Computed values

HSE06+D3(BJ) gives tetragonal Hf3Te2 (I4/mmm) a density of states within about 0.4 eV of the Fermi level of 0.350 states/eV per atom.

rVV10 predicts that Hf2Zr2S5Te3 (Pm) has a density of states within about 0.4 eV of the Fermi level of 0.192 states/eV per atom.

optB86b-vdW gives monoclinic Nb4VCrC2N4 (Cm) a density of states within about 0.4 eV of the Fermi level of 0.412 states/eV per atom.

SOGGA11 gives triclinic Ag2Sn (P-1) a density of states within about 0.4 eV of the Fermi level of 0.321 states/eV per atom.

LDA gives hexagonal Ta5NbC6 (P-62m) a density of states within about 0.4 eV of the Fermi level of 0.584 states/eV per atom.

PBEsol predicts that trigonal GeSn2 (P3m1) (uniaxial strain ε = +4.5% along [0001]) has a density of states within about 0.4 eV of the Fermi level of 0.186 states/eV per atom, an energy relative to the unstrained cell of 12.81 meV/atom and a uniaxial stress, positive in tension of 2.908 GPa.

rVV10 predicts that orthorhombic TiSSe (Pmn2_1) has a density of states within about 0.4 eV of the Fermi level of 0.340 states/eV per atom.

r²SCAN predicts that orthorhombic HfTiNi2W2 (Imm2) has a density of states within about 0.4 eV of the Fermi level of 1.129 states/eV per atom and a highest zone-centre vibration of the computed cell of 302.8 cm⁻¹.

r²SCAN predicts that orthorhombic Ba3SrZnAu (Pmm2) has a density of states within about 0.4 eV of the Fermi level of 1.157 states/eV per atom and a highest zone-centre vibration of the computed cell of 100.0 cm⁻¹.

r2SCAN+SOC predicts that rhombohedral Hf3MoW2N6 (R32) has a density of states within about 0.4 eV of the Fermi level of 0.394 states/eV per atom.

MS0 predicts that Sc2HfZrTi4Sb4 (Amm2) has a density of states within about 0.4 eV of the Fermi level of 0.785 states/eV per atom.

HSE12s gives tetragonal WCo3Al2 (P4/mmm) a density of states within about 0.4 eV of the Fermi level of 0.178 states/eV per atom.

HSE12s+SOC predicts that tetragonal Cr5MoSi2 (P-4m2) has a density of states within about 0.4 eV of the Fermi level of 0.462 states/eV per atom and an energy of mixing from Mo3Si and Cr3Si in the Pm-3n structure of 47.00 meV/atom.

r2SCAN+D3(BJ) gives orthorhombic Zr2TeSe (Imma) a density of states within about 0.4 eV of the Fermi level of 0.548 states/eV per atom and an energy of mixing from ZrSe and ZrTe in the P4/nmm structure of 28.32 meV/atom.

r²SCAN gives tetragonal La3YSc4Sb4 (I4mm) ([001]–[100] shear strain: +5.4%) a density of states within about 0.4 eV of the Fermi level of 0.975 states/eV per atom, an energy relative to the unstrained cell of 8.428 meV/atom and a shear stress of 1.750 GPa.

AM05 gives NbTi5C6 (P-3m1) (+3% uniaxial strain along [0001]) a density of states within about 0.4 eV of the Fermi level of 0.236 states/eV per atom.